First-principles data

At the HSE06 level, a B substitutional on Si in orthorhombic Li2CdSiO4 (space group Pmn2_1) (1-in-4 replacement) (remark: doubtful: it includes the strain energy of another functional's geometry) shows an energy of substitution of 4.47 eV.
According to HSE06, a Re substitutional on Nb in D022 niobium trialuminide (space group I4/mmm) (1-in-9 replacement) has an energy of substitution of 1.63 eV.
According to r²SCAN+D3(BJ), a N substitutional on O in cubic yttrium oxide (Y4O) (space group Pm-3m) (1-in-8 replacement) has an energy of substitution of 2.78 eV.
According to GGA-PBEsol, Cu substituting for Pd (5-fold site) in Y2Pd3ZnSi4 (space group P-4m2) (1 in 12) has an energy of substitution of 0.92 eV.
At the GGA-PBEsol level, a Ni substitutional on Co (site 1 of 8) in monoclinic niobium vanadium cobalt germanide (NbVCo2Ge2) (space group Pm) (1-in-16 replacement) shows an energy of substitution of 0.65 eV.
At the r²SCAN+SOC level, a Nb substitutional on Ti in tetragonal Ti-V compound TiV (space group P4/nmm) (1-in-16 replacement) shows an energy of substitution of -0.06 eV.
At the GGA-PBEsol level, a Sn substitutional on Ga (site 2 of 3) in orthorhombic Mg-Cu-Ga compound Mg2CuGa8 (space group Cmmm) (1-in-24 replacement) shows an energy of substitution of 0.19 eV.
At the GGA-PBEsol level, a Sb substitutional on Se in rhombohedral Ag3TeSe3Br (space group R3m) (1-in-12 replacement) shows an energy of substitution of 0.90 eV.
At the HSE06 level, a Si substitutional on Ge in cubic iridium germanide (IrGe2) (space group Fm-3m) (1-in-16 replacement) shows an energy of substitution of -0.35 eV.
At the optB88-vdW level, Cs substituting for Rb in RbGaPH (space group P3m1) (1 in 9) shows an energy of substitution of 0.10 eV.
At the PET-OMat-S+D3(BJ) (machine-learned potential) level, a Ge substitutional on Cu in chalcopyrite copper gallium ditelluride (1-in-16 replacement) shows an energy of substitution of 1.48 eV.
According to r²SCAN, a Zr substitutional on Ti (next to 4 Ga and 8 Ti) in orthorhombic Ti-Ga compound Ti2Ga (space group Cmcm) (1-in-24 replacement) has an energy of substitution of 0.56 eV.